Computed values

## a 5-layer stack of MoS2 in AbA BcB CaC BcB CaC stacking, sites lettered from the bottom, anions in capitals
optB86b-vdW results
remark: not checked against measurements
atom-averaged electrostatic potential of layer 2 minus that of layer 1 (counting from the bottom): -50.5 mV
atom-averaged electrostatic potential of layer 3 minus that of layer 2 (counting from the bottom): -58.1 mV
atom-averaged electrostatic potential of layer 4 minus that of layer 3 (counting from the bottom): 56.8 mV
atom-averaged electrostatic potential of layer 5 minus that of layer 4 (counting from the bottom): -65.8 mV